Calculations on the (100) surface of Pb2O3 (P21/c) with r2SCAN meta-GGA yield a H2O adsorption energy at a metal or metalloid cation site of -0.77 eV, a NH3 adsorption energy at a metal or metalloid cation site of -0.66 eV and an adsorption energy difference (H2O minus NH3) at a metal or metalloid cation site of -0.11 eV.